rev-vdW-DF2 gives outward diffusion of F at the Al-terminated NiAl(100) surface (the most weakly bound atom of an adsorbed layer of 10.6 F atoms/nm² (7 per cell), with the others left on the surface, from its most stable site up to 2.15 Å deep to that on the surface) (remark: not checked against measurements; the saddle leads to a state with a displaced host atom; not the effective barrier, as the route passes a lower minimum that would trap the atom) an energy of the saddle point relative to the starting site (without zero-point energy) of 0.08 eV. BEEF-vdW on rescaled rev-vdW-DF2 geometries predicts that outward migration of fluorine at the Rh(211) stepped surface (fluorine at 1.4 atoms per nm², moving from its lowest energy minimum at depths of 2.15 to 4.3 Å to its lowest at depths up to 2.15 Å) (remark: not checked against measurements; metastable, as a structure with a displaced host atom lies lower; the saddle leads to a state with a displaced host atom; not the effective barrier, as the route passes a lower minimum that would trap the atom) has an energy of the saddle point relative to the starting site (without zero-point energy) of 0.13 eV. BEEF-vdW on rescaled rev-vdW-DF2 geometries predicts that F penetration into TiSi(210) (Si/Ti termination) (axes b < c < a, the most weakly bound atom of an adsorbed layer of 10.3 F atoms/nm² (10 per cell), with the others left on the surface, from its most stable site up to 2.15 Å deep to that 2.15 to 4.3 Å deep) (remark: not checked against measurements; metastable, as a structure with a displaced host atom lies over 1 eV lower; not the effective barrier, as the route passes a lower minimum that would trap the atom) has an energy of the saddle point relative to the starting site (without zero-point energy) of 0.88 eV. RPBE on rescaled rev-vdW-DF2 geometries predicts that outward transport of sulfur atoms at the ZrSi2 (021) facet terminated by silicon (axes c < a < b, 1.6 S atoms/nm², from its most stable site 2.58 to 5.16 Å deep to that up to 2.58 Å deep) (remark: not checked against measurements; metastable, as a structure with a displaced host atom lies over 1 eV lower; a lower route may have been missed; the saddle leads to a state with a displaced host atom; not the effective barrier, as the route passes a lower minimum that would trap the atom) has an energy of the saddle point relative to the starting site (without zero-point energy) of 0.08 eV. RPBE on rescaled rev-vdW-DF2 geometries predicts that outward transport of phosphorus atoms at the CoSi2 (111) facet terminated by silicon (P_sub → P_ads at 2.0 atoms nm⁻², minimum-energy sites, subsurface site taken within the first 2.58 Å) (remark: not checked against measurements; the thin clean slab is slightly more stable with its upper planes slid; metastable, as a structure with a displaced host atom lies over 1 eV lower; the saddle leads to a state with a displaced host atom; not the effective barrier, as the route passes a lower minimum that would trap the atom) has an energy of the saddle point relative to the starting site (without zero-point energy) of 0.07 eV. BEEF-vdW on rescaled rev-vdW-DF2 geometries gives inward diffusion of H at the Si-terminated Mo3Si(110) surface (1.5 H atoms/nm², from its most stable site up to 2.15 Å deep to that 2.15 to 4.3 Å deep) (remark: not checked against measurements; not the effective barrier, as the route passes a lower minimum that would trap the atom) an energy of the saddle point relative to the starting site (without zero-point energy) of 0.61 eV. r2SCAN+rVV10 on rescaled rev-vdW-DF2 geometries gives inward migration of atomic carbon at the (100) surface of tungsten (C areal density 1.2 nm⁻², from the energetically preferred site in the top 2.15 Å to that 2.15–4.3 Å below the surface) (remark: not checked against measurements; not the effective barrier, as the route passes a lower minimum that would trap the atom) an energy of the saddle point relative to the starting site (without zero-point energy) of 2.88 eV. r2SCAN+rVV10 on rescaled rev-vdW-DF2 geometries predicts that outward diffusion of O at the Mo/Si-terminated tetragonal MoSi2(110) surface (the most weakly bound atom of an adsorbed layer of 9.3 O atoms/nm² (5 per cell), with the others left on the surface, from its most stable site up to 2.15 Å deep to that on the surface) (remark: not checked against measurements; metastable, as a structure with a displaced host atom lies lower; a whole plane shifted sideways, so it may depend on the slab's size; the highest saddle may be that of a move along the surface; the saddle leads to a state with a displaced host atom; the saddle leads to a state with another adatom moved; not the effective barrier, as the route passes a lower minimum that would trap the atom) has an energy of the saddle point relative to the starting site (without zero-point energy) of 0.35 eV. rev-vdW-DF2 predicts that inward migration of atomic hydrogen at the (0001) surface of ruthenium (H coverage 10.5 nm⁻² (6 per cell), least strongly bound atom, lowest-energy subsurface site at depth ≤ 2.15 Å → lowest-energy site at depth 2.15–4.3 Å, others stay on the surface) (remark: not checked against measurements; not the effective barrier, as the route passes a lower minimum that would trap the atom) has an energy of the saddle point relative to the starting site (without zero-point energy) of 0.67 eV. r2SCAN+rVV10 on rescaled rev-vdW-DF2 geometries gives out-diffusion of P toward the Si/Ti-terminated C54 TiSi2(131) surface (cell axes ordered a < b < c, 1.4 P/nm², subsurface (0–2.15 Å) → surface, most stable sites) (remark: not checked against measurements; a host atom moved far off its site; metastable, as a structure with a displaced host atom lies over 1 eV lower; the saddle leads to a state with a displaced host atom; not the effective barrier, as the route passes a lower minimum that would trap the atom) an energy of the saddle point relative to the starting site (without zero-point energy) of 0.14 eV.